Computed values

When HfSeTe (space group P6$_3$mc) is calculated with PBE+D3(BJ), the volume is 26.7 Å³ per atom.
When Cu$_8$O$_3$S (space group P$\bar{4}$2m) (under uniaxial strain of -2% in the [110] direction) is calculated with MACE-MPA-0+D3(BJ) (machine-learned potential), the volume is 13.9 Å³ per atom.
We ran PBE on KRbSn$_2$I$_6$ (space group P4/mmm) and found that its volume is 49.3 Å³ per atom.
We ran PBEsol on TaMnFe (space group Amm2) and found that its volume is 12.5 Å³ per atom.